1. ordered MgSn₀.₅Ge₀.₅P₂ (space group I4̄, tetragonal), substitutional iron impurity at the tin site: the study of a defect in HSE06 (with r2SCAN's lattice and size correction) HSE06 acceptor ionisation energy of the defect, measured from the top of the valence band 0.38 eV, deepest defect level from the nearest band edge (HSE06) 0.76 eV